compound	space group	theory	remark	result
Bi$_2$Se$_2$Te	R3m, no. 160	r2SCAN+rVV10 and r2SCAN	signs depend on the cell's orientation	piezoelectric charge constant (d$_{15}$) -20.8 pC/N; piezoelectric charge constant (d$_{22}$) 7.1 pC/N; piezoelectric charge constant (d$_{31}$) 0.9 pC/N; piezoelectric charge constant (d$_{33}$) -13.8 pC/N
AsGe$_2$P$_3$Zn$_2$	C2, no. 5	DFT-r2SCAN	signs depend on the cell's orientation	piezoelectric charge constant (d$_{14}$) 1.2 pC/N; piezoelectric charge constant (d$_{16}$) -1.2 pC/N; piezoelectric charge constant (d$_{21}$) -0.5 pC/N; piezoelectric charge constant (d$_{22}$) 0.1 pC/N; piezoelectric charge constant (d$_{23}$) 0.0 pC/N; piezoelectric charge constant (d$_{25}$) 0.8 pC/N
CuS$_7$Sm$_3$Sn	P6$_3$, no. 173	DFT-r2SCAN	signs depend on the cell's orientation	piezoelectric charge constant (d$_{14}$) 1.5 pC/N; piezoelectric charge constant (d$_{15}$) 4.9 pC/N; piezoelectric charge constant (d$_{31}$) 14.7 pC/N; piezoelectric charge constant (d$_{33}$) -41.2 pC/N
SrBi2O4	I41	DFT-r2SCAN	signs depend on the cell's orientation	piezoelectric charge constant (d$_{14}$) 42.1 pC/N; piezoelectric charge constant (d$_{15}$) 3.6 pC/N; piezoelectric charge constant (d$_{31}$) 3.7 pC/N; piezoelectric charge constant (d$_{33}$) -11.7 pC/N
α-quartz-type BeF$_2$	-	DFT-r2SCAN	signs depend on the cell's orientation	piezoelectric charge constant (d$_{11}$) 2.2 pC/N; piezoelectric charge constant (d$_{14}$) 0.6 pC/N
NaSm3SiS7	No. 173	DFT-r2SCAN	signs depend on the cell's orientation	piezoelectric charge constant (d$_{14}$) -2.9 pC/N; piezoelectric charge constant (d$_{15}$) -5.4 pC/N; piezoelectric charge constant (d$_{31}$) -9.5 pC/N; piezoelectric charge constant (d$_{33}$) 20.3 pC/N
B$_4$BaO$_{12}$V$_3$	P1, no. 1	PBEsol+U	signs depend on the cell's orientation	piezoelectric charge constant (d$_{11}$) -0.6 pC/N; piezoelectric charge constant (d$_{12}$) -2.8 pC/N; piezoelectric charge constant (d$_{13}$) -0.1 pC/N; piezoelectric charge constant (d$_{14}$) -1.4 pC/N; piezoelectric charge constant (d$_{15}$) 1.8 pC/N; piezoelectric charge constant (d$_{16}$) -7.5 pC/N
CuInS$_5$Zn$_3$	P1, no. 1	DFT-r2SCAN	signs depend on the cell's orientation	piezoelectric charge constant (d$_{21}$) 0.1 pC/N; piezoelectric charge constant (d$_{22}$) 0.1 pC/N; piezoelectric charge constant (d$_{23}$) -0.1 pC/N; piezoelectric charge constant (d$_{24}$) -0.1 pC/N; piezoelectric charge constant (d$_{25}$) 0.0 pC/N; piezoelectric charge constant (d$_{26}$) -4.3 pC/N
Ca$_2$O$_9$Rb$_2$Si$_3$	Pc, no. 7	DFT-r2SCAN	signs depend on the cell's orientation	piezoelectric charge constant (d$_{11}$) 2.1 pC/N; piezoelectric charge constant (d$_{12}$) -0.6 pC/N; piezoelectric charge constant (d$_{13}$) 0.5 pC/N; piezoelectric charge constant (d$_{15}$) 2.2 pC/N; piezoelectric charge constant (d$_{24}$) -10.5 pC/N; piezoelectric charge constant (d$_{26}$) 2.6 pC/N
CaO$_2$SSn	P4mm, no. 99	DFT-r2SCAN	signs depend on the cell's orientation	piezoelectric charge constant (d$_{15}$) 0.7 pC/N; piezoelectric charge constant (d$_{31}$) -1.1 pC/N; piezoelectric charge constant (d$_{33}$) 7.6 pC/N
Li$_2$SeO$_4$·H$_2$O	P2$_1$, no. 4	DFT-r2SCAN	signs depend on the cell's orientation	piezoelectric charge constant (d$_{14}$) -3.0 pC/N; piezoelectric charge constant (d$_{16}$) 0.4 pC/N; piezoelectric charge constant (d$_{21}$) -1.5 pC/N; piezoelectric charge constant (d$_{22}$) -15.9 pC/N; piezoelectric charge constant (d$_{23}$) 2.6 pC/N; piezoelectric charge constant (d$_{25}$) -1.0 pC/N
AgInTeS	Cc	r2SCAN+rVV10 and r2SCAN	signs depend on the cell's orientation	piezoelectric charge constant (d$_{31}$) -2.5 pC/N; piezoelectric charge constant (d$_{32}$) 2.7 pC/N; piezoelectric charge constant (d$_{33}$) 0.8 pC/N; piezoelectric charge constant (d$_{35}$) 3.2 pC/N
Bi$_2$CuS$_5$Sc	Cmc2$_1$, no. 36	DFT-r2SCAN	signs depend on the cell's orientation	piezoelectric charge constant (d$_{15}$) -60.5 pC/N; piezoelectric charge constant (d$_{24}$) -3.8 pC/N; piezoelectric charge constant (d$_{31}$) 0.3 pC/N; piezoelectric charge constant (d$_{32}$) 16.2 pC/N; piezoelectric charge constant (d$_{33}$) -25.4 pC/N
CuAu-ordered GaAlAs2	P-4m2	DFT-r2SCAN	signs depend on the cell's orientation	piezoelectric charge constant (d$_{15}$) 2.6 pC/N; piezoelectric charge constant (d$_{31}$) 1.2 pC/N
Cu2CdSiSeS3	Cm	DFT-r2SCAN	signs depend on the cell's orientation	piezoelectric charge constant (d$_{31}$) 1.6 pC/N; piezoelectric charge constant (d$_{32}$) -2.3 pC/N; piezoelectric charge constant (d$_{33}$) 1.4 pC/N; piezoelectric charge constant (d$_{35}$) -0.1 pC/N
AgAlGeO$_4$	I$\bar{4}$, no. 82	DFT-r2SCAN	signs depend on the cell's orientation	piezoelectric charge constant (d$_{14}$) -6.9 pC/N; piezoelectric charge constant (d$_{15}$) -4.9 pC/N; piezoelectric charge constant (d$_{31}$) -5.8 pC/N; piezoelectric charge constant (d$_{36}$) -7.1 pC/N